Calculated properties

## PtLaSi₃ (I4mm, #107)
r²SCAN results
states at Fermi level with spin-orbit coupling: 0.26 per eV per atom
cohesive energy with spin-orbit coupling: 5.47 eV/atom

## pyrite-type IrTe₂
r²SCAN results
states at Fermi level with spin-orbit coupling: 0.82 per eV per atom